{"compound": "a-InGaZnO4 obtained at a quenching rate of 3 K ps⁻¹", "system": "Zn atom (bonded to 4 O; 3.09 Å from the defect) at interstitial H (charge -1; as H on metal; nearest metals Ga at 1.6 Å, Zn at 2.0 Å, Zn at 2.4 Å, Ga at 3.1 Å and Zn at 3.1 Å)", "method": "HSE06 on r2SCAN geometries", "remark": "such values missed their lab check; a learned potential made the glass; usually not the lowest form at this charge", "zinc-67 quadrupolar coupling C_Q [MHz]": 23.1}
{"compound": "SiO2(101) (α-cristobalite, 4.9 single silanols/nm²)", "system": "band of the bend of OH bonded to Hf and Si (the lower in wavenumber of 2 such; one mode per cell) at the reacting site before the step Hf-O-H* + ZrCl4 → Hf-O-ZrCl3* + HCl (earlier: HfCl4 binds at O-H and loses Cl as HCl, then H2O replaces the grafted group's Cl with OH, releasing HCl (three times)), simulation cell of 1.6 nm²", "method": "r2SCAN+rVV10", "remark": "not checked against measurements; less sure, as it couples to atoms that were held", "infrared intensity per cell for polarization perpendicular to the surface [km/mol]": 16}